Computed values

Q: What does r²SCAN+rVV10 give for P4/mmm MnPt(110) on Cmc21 Bi2SiO5(100)?
A: The shortest interatomic distance across the interface is 1.83 angstrom and the interfacial dipole shift is 1.07 eV.

Task: estimate the r²SCAN+rVV10 result for Fddd TiSi2(111) on Fm-3m Na2Te(111).
Answer: shortest interatomic distance across the interface 2.94 angstrom and interfacial dipole shift 1.49 eV

Task: estimate the r²SCAN+rVV10 result for Pm-3m HoMg(110) on R-3m Cs2O(0001).
Answer: shortest interatomic distance across the interface 4.21 angstrom and interfacial dipole shift 2.26 eV

Q: What does r²SCAN+rVV10 give for a film of HfRu(111) (Pm-3m) on Bi<sub>2</sub>Te<sub>3</sub>(0001) (R-3m)?
A: The shortest interatomic distance across the interface is 2.80 angstrom and the interfacial dipole shift is -0.202 eV.

Task: estimate the r²SCAN+rVV10 result for a film of NbSi<sub>2</sub>(10-11) (P6<sub>2</sub>22) on Rb<sub>2</sub>PtS<sub>2</sub>(011) (Immm).
Answer: shortest interatomic distance across the interface 2.36 angstrom and interfacial dipole shift 2.47 eV

Q: What does r²SCAN+rVV10 give for a film of Ti<sub>2</sub>InN(0001) (P6<sub>3</sub>/mmc) on LaTaO<sub>4</sub>(100) (P2<sub>1</sub>/c), coincidence cell 3?
A: The shortest interatomic distance across the interface is 1.97 angstrom and the interfacial dipole shift is 2.64 eV.

Task: estimate the r²SCAN+rVV10 result for a film of Sn(101) (I4<sub>1</sub>/amd) on Pt<sub>2</sub>Si<sub>3</sub>(0001) (P6<sub>3</sub>/mmc).
Answer: shortest interatomic distance across the interface 2.67 angstrom

Q: What does r²SCAN+rVV10 give for P63/mmc Ti2AlN(0001) on P-6m2 InSe(0001)?
A: The shortest interatomic distance across the interface is 2.45 angstrom and the interfacial dipole shift is -0.238 eV.

Task: estimate the r²SCAN+rVV10 result for P6/mmm LaGa2(10-12) on Pm-3m SrZrO3(100), fit 2.
Answer: shortest interatomic distance across the interface 2.51 angstrom and interfacial dipole shift 0.548 eV

Task: estimate the r²SCAN+rVV10 result for a film of Y<sub>3</sub>Ge<sub>4</sub>(001) (Cmcm) on MoS<sub>2</sub>(0001) (R3m).
Answer: shortest interatomic distance across the interface 2.81 angstrom and interfacial dipole shift -1.62 eV

Task: estimate the r²SCAN+rVV10 result for a film of MnIr(101) (P4/mmm) on PdF<sub>4</sub>(010) (Fdd2).
Answer: shortest interatomic distance across the interface 1.76 angstrom

Task: estimate the r²SCAN+rVV10 result for a film of MoO<sub>2</sub>(101) (P4<sub>2</sub>/mnm) on Zn<sub>2</sub>PN<sub>3</sub>(100) (Cmc2<sub>1</sub>), coincidence cell 2.
Answer: shortest interatomic distance across the interface 2.00 angstrom and interfacial dipole shift -0.0998 eV